Relaxed structures from a DFT study of CH3CH2I adsorbed on Ru(0001) precovered with 4.9 C2H5 per nm²

They can include metastable forms and reference structures, such as a clean host or a free molecule. Learned potentials proposed many of the starting structures, and made any amorphous part.

A slab (C12H30IRu64), relaxed in rev-vdW-DF2 with the first 32 atoms held:
107
Lattice="10.8425 0 0 -5.4212 9.3898 0 0 0 25" pbc="T T F"
Ru 0 1.565 6
Ru 2.711 1.565 6
Ru 5.421 1.565 6
Ru 8.132 1.565 6
Ru -1.355 3.912 6
Ru 1.355 3.912 6
Ru 4.066 3.912 6
Ru 6.777 3.912 6
Ru -2.711 6.26 6
Ru 0 6.26 6
Ru 2.711 6.26 6
Ru 5.421 6.26 6
Ru -4.066 8.607 6
Ru -1.355 8.607 6
Ru 1.355 8.607 6
Ru 4.066 8.607 6
Ru 1.355 0.783 8.138
Ru 4.066 0.783 8.138
Ru 6.777 0.783 8.138
Ru 9.487 0.783 8.138
Ru 0 3.13 8.138
Ru 2.711 3.13 8.138
Ru 5.421 3.13 8.138
Ru 8.132 3.13 8.138
Ru -1.355 5.477 8.138
Ru 1.355 5.477 8.138
Ru 4.066 5.477 8.138
Ru 6.777 5.477 8.138
Ru -2.711 7.825 8.138
Ru 0 7.825 8.138
Ru 2.711 7.825 8.138
Ru 5.421 7.825 8.138
Ru 1.373 8.603 10.247
Ru 4.06 8.607 10.235
Ru 8.13 1.546 10.274
Ru 0.02 1.566 10.259
Ru 2.711 1.569 10.271
Ru 5.436 1.552 10.271
Ru -1.337 3.901 10.278
Ru 1.354 3.894 10.28
Ru 4.077 3.911 10.291
Ru 6.77 3.913 10.272
Ru 5.416 6.242 10.278
Ru -2.729 6.252 10.251
Ru -0.009 6.251 10.261
Ru 2.724 6.267 10.264
Ru -4.054 8.616 10.271
Ru -1.362 8.613 10.278
Ru 4.035 0.768 12.319
Ru 9.484 0.781 12.32
Ru 8.143 3.131 12.294
Ru -1.4 5.472 12.311
Ru 1.36 5.486 12.287
Ru -2.72 7.815 12.337
Ru 0.021 7.848 12.31
Ru 2.634 7.794 12.348
Ru 5.401 7.837 12.309
Ru 1.282 0.735 12.379
Ru 6.722 0.818 12.377
Ru 2.692 3.11 12.353
Ru 5.444 3.098 12.366
Ru -0.028 3.152 12.392
Ru 4.078 5.491 12.351
Ru 6.814 5.508 12.374
C -2.934 6.235 14.111
C 1.492 7.26 14.11
C -5.27 9.374 14.076
H 9.955 0.454 14.239
H -2.7 7.372 14.215
H 0.407 7.643 14.227
H 5.294 8.238 14.16
C 6.152 1.593 14.306
H 5.95 2.719 14.313
H -1.899 5.787 14.289
H 1.36 6.152 14.303
C -0.223 3.52 14.513
H 4.069 0.839 14.551
H 8.43 3.407 14.667
I 3.604 4.158 14.743
H -0.063 4.597 14.697
H 7.101 1.569 14.869
H 0.655 3.014 14.941
C 5.04 0.915 15.103
C -1.501 3.084 15.219
H 2.393 8.91 15.227
H 9.272 1.992 15.327
C 2.252 7.825 15.323
C 0.918 0.224 15.389
C 7.107 5.93 15.391
H 6.139 6.451 15.371
H 3.249 7.364 15.391
H -3.567 9.036 15.394
H -0.105 9.281 15.39
H 1.186 1.282 15.507
H 6.895 4.855 15.478
H 4.798 1.473 16.028
H -1.591 3.524 16.233
H 1.544 5.311 16.326
H -3.186 6.245 16.298
H 1.719 7.631 16.273
H -5.1 9.31 16.27
C 2.314 4.608 16.659
H 1.881 3.623 16.864
H 3.721 6.072 17.43
C 3.246 5.125 17.724
H 4.043 4.402 17.954
H 2.693 5.313 18.661

A slab (C12H30IRu64), relaxed in rev-vdW-DF2 with the first 32 atoms held:
107
Lattice="10.8425 0 0 -5.4212 9.3898 0 0 0 25" pbc="T T F"
Ru 0 1.565 6
Ru 2.711 1.565 6
Ru 5.421 1.565 6
Ru 8.132 1.565 6
Ru -1.355 3.912 6
Ru 1.355 3.912 6
Ru 4.066 3.912 6
Ru 6.777 3.912 6
Ru -2.711 6.26 6
Ru 0 6.26 6
Ru 2.711 6.26 6
Ru 5.421 6.26 6
Ru -4.066 8.607 6
Ru -1.355 8.607 6
Ru 1.355 8.607 6
Ru 4.066 8.607 6
Ru 1.355 0.783 8.138
Ru 4.066 0.783 8.138
Ru 6.777 0.783 8.138
Ru 9.487 0.783 8.138
Ru 0 3.13 8.138
Ru 2.711 3.13 8.138
Ru 5.421 3.13 8.138
Ru 8.132 3.13 8.138
Ru -1.355 5.477 8.138
Ru 1.355 5.477 8.138
Ru 4.066 5.477 8.138
Ru 6.777 5.477 8.138
Ru -2.711 7.825 8.138
Ru 0 7.825 8.138
Ru 2.711 7.825 8.138
Ru 5.421 7.825 8.138
Ru -4.084 8.597 10.248
Ru 8.117 1.542 10.255
Ru 0.012 1.576 10.263
Ru 2.708 1.574 10.287
Ru 5.43 1.551 10.268
Ru -1.327 3.921 10.276
Ru 1.355 3.909 10.264
Ru 4.077 3.907 10.287
Ru 6.768 3.905 10.273
Ru -0.008 6.245 10.253
Ru -2.69 6.251 10.278
Ru 2.724 6.264 10.263
Ru 5.413 6.261 10.29
Ru -1.355 8.602 10.27
Ru 1.372 8.606 10.253
Ru 4.069 8.591 10.251
Ru 1.347 0.771 12.327
Ru 4.063 0.783 12.305
Ru 9.48 0.777 12.301
Ru 5.412 3.11 12.333
Ru 8.143 3.109 12.277
Ru 1.323 5.48 12.312
Ru 6.799 5.493 12.337
Ru -2.743 7.847 12.312
Ru 0.008 7.828 12.317
Ru 6.712 0.81 12.384
Ru -0.073 3.066 12.376
Ru 2.693 3.128 12.355
Ru -1.435 5.474 12.405
Ru 4.076 5.507 12.358
Ru 2.64 7.77 12.363
Ru 5.442 7.85 12.375
C -1.138 2.256 14.099
C 1.456 7.116 14.057
C -4.281 8.567 14.091
H 1.324 0.318 14.218
H 9.525 1.106 14.191
H 1.245 5.983 14.204
H 0.383 7.541 14.187
H -3.21 8.172 14.214
H 8.663 2.64 14.293
C -2.45 5.411 14.335
H 7.268 5.66 14.305
C 6.344 1.355 14.449
H 6.286 2.466 14.528
H 4.197 0.854 14.638
I 3.764 4.07 14.709
H -2.459 4.378 14.708
H 7.29 1.1 14.96
C 5.158 0.756 15.2
H -1.762 7.341 15.19
H 0.698 2.189 15.285
C 2.18 7.535 15.346
H 2.385 8.613 15.345
C -0.32 2.6 15.353
H 3.142 7.012 15.421
H 5.701 7.087 15.448
C 5.863 8.175 15.404
H -0.13 9.075 15.405
H -0.228 3.69 15.456
C -1.848 6.277 15.453
H 4.88 8.659 15.476
H -0.829 5.924 15.681
H 4.986 1.264 16.169
H 1.583 7.303 16.248
H -0.797 2.207 16.271
H 1.624 4.989 16.349
H -4.381 8.472 16.286
H -2.439 6.2 16.384
C 2.453 4.353 16.674
H 2.121 3.325 16.854
H 3.716 5.929 17.471
C 3.338 4.932 17.743
H 4.204 4.285 17.948
H 2.782 5.042 18.692

A slab (C12H30IRu64), relaxed in rev-vdW-DF2 with the first 32 atoms held:
107
Lattice="10.8425 0 0 -5.4212 9.3898 0 0 0 25" pbc="T T F"
Ru 0 1.565 6
Ru 2.711 1.565 6
Ru 5.421 1.565 6
Ru 8.132 1.565 6
Ru -1.355 3.912 6
Ru 1.355 3.912 6
Ru 4.066 3.912 6
Ru 6.777 3.912 6
Ru -2.711 6.26 6
Ru 0 6.26 6
Ru 2.711 6.26 6
Ru 5.421 6.26 6
Ru -4.066 8.607 6
Ru -1.355 8.607 6
Ru 1.355 8.607 6
Ru 4.066 8.607 6
Ru 1.355 0.783 8.138
Ru 4.066 0.783 8.138
Ru 6.777 0.783 8.138
Ru 9.487 0.783 8.138
Ru 0 3.13 8.138
Ru 2.711 3.13 8.138
Ru 5.421 3.13 8.138
Ru 8.132 3.13 8.138
Ru -1.355 5.477 8.138
Ru 1.355 5.477 8.138
Ru 4.066 5.477 8.138
Ru 6.777 5.477 8.138
Ru -2.711 7.825 8.138
Ru 0 7.825 8.138
Ru 2.711 7.825 8.138
Ru 5.421 7.825 8.138
Ru 5.412 1.55 10.243
Ru -1.355 3.913 10.244
Ru -0.005 1.569 10.261
Ru 2.723 1.552 10.257
Ru 8.144 1.574 10.285
Ru 1.356 3.909 10.282
Ru 4.075 3.919 10.285
Ru 6.789 3.898 10.295
Ru -2.687 6.242 10.261
Ru -0.001 6.243 10.276
Ru 2.734 6.254 10.256
Ru 5.414 6.269 10.271
Ru -4.067 8.603 10.271
Ru -1.352 8.608 10.264
Ru 1.369 8.598 10.266
Ru 4.075 8.599 10.251
Ru 9.485 0.725 12.314
Ru 1.341 0.815 12.332
Ru 4.117 0.791 12.339
Ru 6.778 0.758 12.327
Ru 2.731 3.133 12.306
Ru 5.422 3.087 12.321
Ru -1.344 5.434 12.326
Ru 1.349 5.478 12.339
Ru 6.788 5.483 12.316
Ru -2.707 7.82 12.314
Ru 0.003 7.81 12.322
Ru 2.769 7.839 12.3
Ru 0.034 3.075 12.376
Ru 8.171 3.122 12.409
Ru 4.073 5.445 12.397
Ru 5.501 7.814 12.396
C 5.174 1.331 14.122
C -4.117 7.282 14.114
H 1.152 1.05 14.208
C 0.674 2.112 14.229
H -2.973 7.545 14.156
H 6.24 0.94 14.283
H 5.298 2.452 14.27
H 6.765 6.151 14.266
C 8.162 2.942 14.579
H 2.586 3.116 14.649
C 3.975 5.429 14.563
H -0.271 1.885 14.749
H 4.114 6.511 14.693
I 0.532 6.773 14.725
H 8.6 1.955 14.819
H 2.928 5.222 14.81
H 7.107 2.881 14.879
C 1.6 2.925 15.128
H 2.771 8.315 15.143
H 3.291 1.052 15.201
H -0.932 4.109 15.175
H -2.443 5.023 15.211
C 4.356 0.833 15.328
H 5.925 4.641 15.261
H 1.167 3.907 15.358
C -2.003 4.03 15.402
H -0.972 9.134 15.429
C 4.863 4.674 15.546
C 6.266 7.861 15.466
H -4.374 8.94 15.507
H 5.19 7.721 15.633
H 4.53 3.634 15.68
C 2.185 7.855 15.953
H 1.812 2.413 16.087
H 4.689 1.299 16.274
H -4.038 7.383 16.305
H 2.703 6.988 16.377
H 6.672 0.342 16.514
H -2.101 3.834 16.49
H 4.816 5.144 16.549
C 1.656 8.823 16.975
H 0.882 8.379 17.618
H 2.486 9.135 17.635

A slab (C12H30IRu64), relaxed in rev-vdW-DF2 with the first 32 atoms held:
107
Lattice="10.8425 0 0 -5.4212 9.3898 0 0 0 25" pbc="T T F"
Ru 0 1.565 6
Ru 2.711 1.565 6
Ru 5.421 1.565 6
Ru 8.132 1.565 6
Ru -1.355 3.912 6
Ru 1.355 3.912 6
Ru 4.066 3.912 6
Ru 6.777 3.912 6
Ru -2.711 6.26 6
Ru 0 6.26 6
Ru 2.711 6.26 6
Ru 5.421 6.26 6
Ru -4.066 8.607 6
Ru -1.355 8.607 6
Ru 1.355 8.607 6
Ru 4.066 8.607 6
Ru 1.355 0.783 8.138
Ru 4.066 0.783 8.138
Ru 6.777 0.783 8.138
Ru 9.487 0.783 8.138
Ru 0 3.13 8.138
Ru 2.711 3.13 8.138
Ru 5.421 3.13 8.138
Ru 8.132 3.13 8.138
Ru -1.355 5.477 8.138
Ru 1.355 5.477 8.138
Ru 4.066 5.477 8.138
Ru 6.777 5.477 8.138
Ru -2.711 7.825 8.138
Ru 0 7.825 8.138
Ru 2.711 7.825 8.138
Ru 5.421 7.825 8.138
Ru -2.724 6.243 10.24
Ru 1.372 8.6 10.249
Ru 5.434 1.55 10.268
Ru 8.119 1.54 10.255
Ru 0.03 1.571 10.272
Ru 2.706 1.569 10.277
Ru -1.328 3.91 10.263
Ru 1.36 3.902 10.266
Ru 4.077 3.909 10.295
Ru 6.757 3.915 10.261
Ru 0 6.245 10.265
Ru 2.723 6.263 10.265
Ru 5.415 6.252 10.294
Ru -4.063 8.62 10.286
Ru -1.359 8.611 10.273
Ru 4.067 8.605 10.26
Ru 4.037 0.767 12.314
Ru 9.458 0.785 12.293
Ru 8.153 3.142 12.271
Ru -1.379 5.475 12.32
Ru 1.344 5.478 12.309
Ru -2.711 7.795 12.312
Ru 0.022 7.845 12.31
Ru 5.426 7.839 12.346
Ru 1.316 0.712 12.429
Ru 6.716 0.812 12.371
Ru -0.073 3.078 12.375
Ru 2.672 3.106 12.36
Ru 5.431 3.095 12.354
Ru 4.078 5.486 12.363
Ru 6.819 5.494 12.366
Ru 2.638 7.777 12.355
C -1.306 2.592 14.103
C -2.844 6.09 14.084
C 1.474 7.192 14.093
H 8.496 3.086 14.189
H -1.756 5.679 14.197
H -2.658 7.211 14.225
H 0.401 7.601 14.227
C 6.245 1.54 14.342
H 9.276 1.508 14.287
H 6.05 2.659 14.337
H 1.302 6.077 14.28
H 5.737 8.114 14.293
C -4.759 9.218 14.325
H 4.16 0.864 14.588
H 10.594 0.333 14.673
I 3.635 4.103 14.73
H 7.199 1.489 14.899
C 5.129 0.881 15.141
H 2.421 8.805 15.225
H -0.397 4.17 15.309
C 2.261 7.721 15.306
H -2.803 8.775 15.274
H 0.424 2.603 15.42
C -0.562 3.083 15.354
H 7.195 4.555 15.423
C 7.32 5.647 15.392
H 3.252 7.245 15.352
H -0.058 9.229 15.397
H 6.316 6.091 15.471
C -3.747 9.297 15.478
H 1.935 0.96 15.67
H 4.916 1.421 16.085
H -1.123 2.855 16.28
H 1.569 5.229 16.333
H -2.938 5.955 16.28
H 1.735 7.524 16.259
H -4.172 8.88 16.41
C 2.358 4.546 16.663
H 1.953 3.553 16.887
H 3.744 6.048 17.398
C 3.294 5.093 17.708
H 4.109 4.389 17.932
H 2.753 5.279 18.653

A slab (C12H30IRu64), relaxed in rev-vdW-DF2 with the first 32 atoms held:
107
Lattice="10.8425 0 0 -5.4212 9.3898 0 0 0 25" pbc="T T F"
Ru 0 1.565 6
Ru 2.711 1.565 6
Ru 5.421 1.565 6
Ru 8.132 1.565 6
Ru -1.355 3.912 6
Ru 1.355 3.912 6
Ru 4.066 3.912 6
Ru 6.777 3.912 6
Ru -2.711 6.26 6
Ru 0 6.26 6
Ru 2.711 6.26 6
Ru 5.421 6.26 6
Ru -4.066 8.607 6
Ru -1.355 8.607 6
Ru 1.355 8.607 6
Ru 4.066 8.607 6
Ru 1.355 0.783 8.138
Ru 4.066 0.783 8.138
Ru 6.777 0.783 8.138
Ru 9.487 0.783 8.138
Ru 0 3.13 8.138
Ru 2.711 3.13 8.138
Ru 5.421 3.13 8.138
Ru 8.132 3.13 8.138
Ru -1.355 5.477 8.138
Ru 1.355 5.477 8.138
Ru 4.066 5.477 8.138
Ru 6.777 5.477 8.138
Ru -2.711 7.825 8.138
Ru 0 7.825 8.138
Ru 2.711 7.825 8.138
Ru 5.421 7.825 8.138
Ru 0.018 1.575 10.249
Ru 4.066 8.598 10.246
Ru 8.119 1.544 10.257
Ru 2.698 1.565 10.286
Ru 5.44 1.554 10.266
Ru -1.332 3.918 10.269
Ru 1.356 3.904 10.259
Ru 4.075 3.906 10.28
Ru 6.774 3.912 10.272
Ru -2.695 6.249 10.282
Ru -0.014 6.24 10.263
Ru 2.724 6.263 10.258
Ru 5.42 6.255 10.293
Ru -4.07 8.62 10.272
Ru -1.356 8.601 10.266
Ru 1.377 8.61 10.257
Ru 4.076 0.787 12.296
Ru 9.488 0.776 12.305
Ru 5.426 3.122 12.322
Ru 8.149 3.138 12.302
Ru 1.338 5.476 12.307
Ru 6.769 5.471 12.318
Ru -2.76 7.84 12.328
Ru 0.02 7.837 12.304
Ru 5.387 7.812 12.318
Ru 1.36 0.714 12.397
Ru 6.728 0.813 12.392
Ru -0.054 3.055 12.375
Ru 2.688 3.113 12.355
Ru -1.405 5.5 12.41
Ru 4.081 5.478 12.355
Ru 2.647 7.765 12.36
H 9.401 1.178 14.144
C -1.156 2.313 14.071
C 1.525 7.099 14.073
H 8.666 2.796 14.244
H 1.294 5.97 14.203
H 0.478 7.549 14.214
H -2.867 8.284 14.295
C -3.703 9.064 14.283
C 6.432 1.278 14.492
C -1.637 5.781 14.548
H 5.382 7.687 14.467
H 6.401 2.382 14.598
H 4.28 0.871 14.655
I 3.784 3.997 14.705
H 7.005 5.706 14.686
H -1.464 6.85 14.759
H 2.193 0.476 14.877
H 7.369 0.971 14.988
H -0.772 5.25 14.979
C -4.884 8.46 15.045
C 5.225 0.695 15.217
C -2.932 5.348 15.23
H 0.594 2.022 15.334
H 7.81 4.256 15.311
H 5.229 9.223 15.345
C -0.378 2.53 15.379
H 3.24 6.925 15.402
C 2.29 7.475 15.353
H 2.527 8.546 15.369
H -0.124 9 15.377
H -0.187 3.596 15.547
H -4.551 7.921 15.954
H 5.072 1.166 16.209
H -0.938 2.148 16.253
H -3.017 5.762 16.255
H 1.704 7.243 16.262
H 1.646 4.89 16.356
C 2.465 4.233 16.669
H 2.118 3.205 16.822
H 3.751 5.771 17.501
C 3.356 4.775 17.753
H 4.21 4.11 17.948
H 2.798 4.877 18.702

A slab (C10H25Ru64), relaxed in rev-vdW-DF2 with the first 32 atoms held:
99
Lattice="10.8425 0 0 -5.4212 9.3898 0 0 0 25" pbc="T T F"
Ru 0 1.565 6
Ru 2.711 1.565 6
Ru 5.421 1.565 6
Ru 8.132 1.565 6
Ru -1.355 3.912 6
Ru 1.355 3.912 6
Ru 4.066 3.912 6
Ru 6.777 3.912 6
Ru -2.711 6.26 6
Ru 0 6.26 6
Ru 2.711 6.26 6
Ru 5.421 6.26 6
Ru -4.066 8.607 6
Ru -1.355 8.607 6
Ru 1.355 8.607 6
Ru 4.066 8.607 6
Ru 1.355 0.783 8.138
Ru 4.066 0.783 8.138
Ru 6.777 0.783 8.138
Ru 9.487 0.783 8.138
Ru 0 3.13 8.138
Ru 2.711 3.13 8.138
Ru 5.421 3.13 8.138
Ru 8.132 3.13 8.138
Ru -1.355 5.477 8.138
Ru 1.355 5.477 8.138
Ru 4.066 5.477 8.138
Ru 6.777 5.477 8.138
Ru -2.711 7.825 8.138
Ru 0 7.825 8.138
Ru 2.711 7.825 8.138
Ru 5.421 7.825 8.138
Ru 4.06 8.607 10.237
Ru 5.441 1.55 10.271
Ru 8.126 1.546 10.28
Ru 0.019 1.565 10.261
Ru 2.713 1.571 10.254
Ru -1.334 3.901 10.283
Ru 1.36 3.889 10.279
Ru 4.067 3.913 10.276
Ru 6.777 3.913 10.273
Ru 5.416 6.238 10.259
Ru -2.724 6.252 10.252
Ru -0.009 6.25 10.256
Ru 2.731 6.264 10.274
Ru -4.051 8.613 10.266
Ru -1.358 8.608 10.284
Ru 1.371 8.605 10.258
Ru 4.031 0.787 12.326
Ru 9.484 0.776 12.325
Ru 2.706 3.123 12.32
Ru 8.143 3.13 12.302
Ru 4.081 5.449 12.321
Ru -1.398 5.469 12.315
Ru 1.403 5.472 12.309
Ru -2.724 7.808 12.338
Ru 0.021 7.835 12.321
Ru 5.398 7.824 12.309
Ru 1.281 0.739 12.379
Ru 6.714 0.837 12.402
Ru 5.409 3.112 12.361
Ru -0.007 3.156 12.403
Ru 6.8 5.508 12.375
Ru 2.639 7.788 12.357
C -2.954 6.221 14.114
C 1.518 7.159 14.095
H 5.296 8.229 14.15
C -5.282 9.37 14.062
H 9.931 0.435 14.223
H -2.726 7.357 14.222
H 0.428 7.524 14.229
C 5.996 1.742 14.258
H 5.705 2.866 14.27
H -1.921 5.775 14.296
H 1.414 6.032 14.263
H 3.943 0.857 14.452
C -0.169 3.558 14.529
H 8.494 3.381 14.702
H -0.069 4.644 14.696
H 6.923 1.785 14.856
C 4.895 1.013 15.03
H 0.742 3.115 14.966
C -1.426 3.074 15.245
H 9.372 1.981 15.343
C 2.261 7.667 15.346
H 2.366 8.761 15.322
H 5.224 0.017 15.359
C 0.886 0.231 15.385
C 7.076 5.901 15.385
H 6.102 6.409 15.359
H 3.269 7.229 15.391
H -3.588 9.061 15.397
H 1.128 1.293 15.51
H 6.878 4.823 15.463
H 4.568 1.588 15.917
H -1.515 3.503 16.262
H -3.229 6.218 16.298
H 1.727 7.389 16.273
H -5.135 9.299 16.255
